Simulation summary

## orthorhombic Hf₃TiIn (space group Cmcm)
DFT (r2SCAN) results
E_form: -0.1 eV/atom

## trigonal SnPt₃S₄Se₄ (space group P-3m1)
DFT-LDA results
remark: doubtful: it includes the strain energy of another functional's geometry
E_form: -0.4 eV/atom

## orthorhombic Ag₂SnSe₃ (space group Imm2)
hybrid DFT (HSE06) results
remark: doubtful: it includes the strain energy of another functional's geometry
E_form: -0.3 eV/atom

## AuSn3Sb (space group P21/c)
DFT (r2SCAN) results
remark: doubtful: it includes the strain energy of another functional's geometry
E_form: 0.1 eV/atom

## triclinic In₂SiS₂Se (space group P-1)
SCAN results
remark: doubtful: it includes the strain energy of another functional's geometry
E_form: -0.5 eV/atom

## tetragonal Ru₁₂AlGa₂ (space group I4/m)
SOGGA results
E_form: 0.0 eV/atom

## orthorhombic InAsS₃ (space group Immm)
DFT (PBEsol) results
remark: doubtful: it relaxed to a cell whose proportions differ from the given one's by over 8%
E_form: 0.0 eV/atom

## LaAuGaAl2 (space group Imm2)
WC results
remark: doubtful: it includes the strain energy of another functional's geometry
E_form: -0.7 eV/atom

## rhombohedral Ta₂V₃Mo (space group R-3m)
hybrid DFT (HSE06) results
remark: doubtful: it includes the strain energy of another functional's geometry
E_form: -0.2 eV/atom

## monoclinic Os₂O₂Br₃Cl (space group C2)
DFT-LDA results
E_form: -1.1 eV/atom

## Ti2V10Cr3Mo (space group Pmmm)
hybrid DFT (HSE06) results
E_form: 0.2 eV/atom

## monoclinic Bi₅As₃Se₁₂ (space group Pm)
DFT (PBEsol) results
remark: doubtful: it relaxed to a cell whose proportions differ from the given one's by over 8%
E_form: -0.2 eV/atom